First-principles data

SrNi4As2 (space group R-3m) by DFT (r2SCAN) => NN Ni–As separation 2.34 Å, NN Sr–As separation 3.12 Å
PtBi4 (space group I4_1/a, tetragonal) by r²SCAN+rVV10 => CIELAB lightness L* 82, a* (CIELAB colour) 1, CIELAB yellow-blue coordinate b* -1, CIELAB chroma 2
Ag2CdGeTeSe3 (space group Cm, monoclinic) by DFT (r2SCAN) => band gap Eg neglecting spin-orbit coupling (r2SCAN) 0.20 eV
Sr3Cr2ZrO9 (space group C2) by r²SCAN+U => elastic modulus c46 -5.7 GPa
Ni5Pt6As (space group Immm, orthorhombic) by DFT (r2SCAN) => principal EFG component Vzz at the As site 1.95 ×10²¹ V/m², EFG asymmetry parameter η at the As site 0.65, As quadrupolar coupling constant CQ (absolute value) 14.7 MHz, highest pure quadrupole resonance frequency of arsenic 7.83 MHz
Rb3LaY2S6 (space group C2/m, monoclinic) by r²SCAN+rVV10 => average volume of rubidium atoms by Bader partitioning 27.6 Å3, average volume of lanthanum atoms by Bader partitioning 21.2 Å3, average volume of yttrium atoms by Bader partitioning 14.8 Å3, average volume of sulfur atoms by Bader partitioning 33.9 Å3
Zr3Se (space group Pnma, orthorhombic) by DFT (r2SCAN) => interband imaginary permittivity ε″ at 0.5 eV 52, interband imaginary permittivity ε″ at 0.75 eV 45, interband imaginary permittivity ε″ at 1 eV 38, interband imaginary permittivity ε″ at 1.25 eV 32, interband imaginary permittivity ε″ at 1.5 eV 29, interband imaginary permittivity ε″ at 2 eV 25
Y2Ni4CuGe3 (space group P-4m2, tetragonal) by DFT (r2SCAN) => hyperbolic window width 0.00 eV, average imaginary part of the interband relative permittivity (800–2500 nm) 33